First-principles data

Task: estimate the hybrid DFT (HSE06) result for Au4Th (C2/m).
Answer: calculated band gap Eg 0.0 eV

Task: estimate the DFT (r2SCAN) result for Nb3Na2F9 (C2/m).
Answer: principal EFG component Vzz at the Na site -1.89 ×10²¹ V/m², quadrupole asymmetry parameter for sodium 0.30, Na NQCC (absolute value) 4.76 MHz and frequency of the uppermost Na NQR line 2.42 MHz

Task: estimate the DFT (r2SCAN) result for Rh2Ca2AsP (Pmc2_1).
Answer: real permittivity ε′ at 633 nm 6.4 and absorptive part ε2 of the complex permittivity for 633 nm light 14

Task: estimate the DFT (r2SCAN) result for GaNi5Y12 (Immm).
Answer: atomic volume 24 Å3/atom

Task: estimate the DFT (r2SCAN) result for double perovskite IrCuLa2O6 (P2_1/c).
Answer: atomic volume 13 Å3/atom

Task: estimate the r2SCAN+rVV10 result for the 237Np Mössbauer spectrum of NpCl5 (I4/m).
Answer: δ(Np) relative to NpAl2 -24 mm/s

Q: What does DFT (r2SCAN) give for Hf2CuZn16 (R3m)?
A: The principal EFG component Vzz at the Cu site is -1.60 ×10²¹ V/m², the quadrupole asymmetry parameter for copper is 0.00, the Cu NQCC (absolute value) is 8.48 MHz and the frequency of the uppermost Cu NQR line is 4.24 MHz.

Q: What does DFT (r2SCAN) give for MoW3 (Cmmm)?
A: The D(EF) is 0.41 per eV per atom.

Task: estimate the r2SCAN+rVV10 result for Sr6AsP3 (P2_1/c).
Answer: principal EFG component Vzz at the As site 6.75 ×10²¹ V/m², quadrupole asymmetry parameter for arsenic 0.66, As NQCC (absolute value) 50.8 MHz and frequency of the uppermost As NQR line 27.2 MHz

Task: estimate the r2SCAN+rVV10 result for BiMgSr2Sb (Cmc2_1).
Answer: elastic constant C11 78.2 GPa, elastic constant C12 25.3 GPa, elastic constant C13 24.0 GPa, elastic constant C22 57.6 GPa, elastic constant C23 21.9 GPa and elastic constant C33 38.0 GPa

Q: What does DFT (r2SCAN) give for SnIn9Ca2 (P4/mmm)?
A: The 5s-projected electron count per In site in the occupied bands is 1.3, the In 5s-band center vs. EF (occupied states) is -4.88 eV, the 5p-projected electron count per In site in the occupied bands is 2.0, the In 5p-band center vs. EF (occupied states) is -3.05 eV, the 5s-projected electron count per Sn site in the occupied bands is 1.6 and the Sn 5s-band center vs. EF (occupied states) is -6.33 eV.

Q: What does r2SCAN+U+rVV10 give for MnCdRbBr5 (C2/c)?
A: The calculated band gap Eg is 3.2 eV.

Q: What does DFT (r2SCAN) give for Sn2Ca8Ge (C2/m)?
A: The elastic shear modulus is 15.5 GPa, the E is 39.2 GPa, the Poisson coefficient is 0.26, the density is 2.93 g/cm³, the incompressibility K is 25.3 GPa and the universal anisotropy is 2.5.

Q: What does DFT (r2SCAN) give for In3Au3AgPd2 (P-62m)?
A: The D(EF) is 0.27 per eV per atom.

Q: What does DFT (r2SCAN) give for Sc2Rh5Sn (Pbam)?
A: The principal EFG component Vzz at the Sc site is -0.54 ×10²¹ V/m², the quadrupole asymmetry parameter for scandium is 0.09, the Sc NQCC (absolute value) is 2.88 MHz, the frequency of the uppermost Sc NQR line is 0.616 MHz, the principal EFG component Vzz at the Sn site is -5.07 ×10²¹ V/m² and the quadrupole asymmetry parameter for tin is 0.72.

Task: estimate the r2SCAN+rVV10 result for K3H2Br3 (C2/m).
Answer: NN H–H separation 0.75 Å, K–H nearest-neighbor distance 2.83 Å, H–Br nearest-neighbor distance 2.93 Å and K–Br nearest-neighbor distance 3.23 Å